At the ωB97M-V//r2SCAN+rVV10 level, the reaction CHO2* + H2 → HCOOH + H* at a full inhibitor layer of HCOOH (bound by HCOOH + OH* → CHO2* + H2O; 4.5 per nm²) on amorphous Al₂O₃ with 7.2 OH/nm² (1.11 nm² supercell) (remark: r2SCAN+rVV10 missed its lab check on layers' densities and losses; one patch of a glass that a learned potential made; the slab has a lower form) shows an E_TS − E_IS, with the adsorbed state as initial state (IS) of 1.71 eV, an E_TS relative to the separated reactants of 1.61 eV, an energy of the adsorbed products relative to the separated reactants of 1.29 eV, a reaction energy from the separated reactants to the separated products of 2.19 eV and a by-product desorption energy of 0.90 eV.

According to r2SCAN+rVV10, the reaction PhSH → SPh* + H* (by S-H scission, opening one of the surface's Si-O bonds; PhSH = benzenethiol) on methylated a-SiO₂ representing SiOCH, with surface densities of 2.8 nm⁻² for Si-CH₃ and 1.4 nm⁻² for OH (1.45 nm² supercell) (remark: this method missed its lab check on barriers; one patch of a glass that a learned potential made; the saddle may be that of another motion; the slab may have a lower form) has an E_TS − E_IS, with the adsorbed state as initial state (IS) of 2.21 eV and an E_TS relative to the separated reactants of 1.41 eV.

At the r2SCAN+rVV10 level, the reaction Si-O + H2O → Si-OH + H-O of one molecule with one Si-O bond in amorphous Zn2SiO4 (at one 1.62 Å bond picked as typical, with the attacked Si bonded to 4 O, and the leaving O to 1 Si and 2 Zn at angles of 120° and 141° to the bond) (remark: barely checked against measurements; a learned potential made the glass; other bonds change too; probably about 0.2 eV too low, to judge by coupled cluster on molecules; the search is unsure in glasses with a metal; the highest of 2 saddles; includes the molecule's move from another atom, where it may react more easily; the attacked bond doesn't fully break) shows a barrier to reaction from the molecule's energetically most favourable state beside the bond of 0.55 eV.

At the HSE06-D3(BJ)//r2SCAN+rVV10 level, the reaction Si-H* + AsH3 → Si-AsH2* + H2 on Si0.5Ge0.5(100)-(2×1), with one H on each dimer atom (1.22 nm² cell) (remark: r2SCAN+rVV10 missed its lab check on barriers; one random arrangement of the alloy) shows an E_TS − E_IS, with the adsorbed state as initial state (IS) of 2.09 eV and an E_TS relative to the separated reactants of 1.73 eV.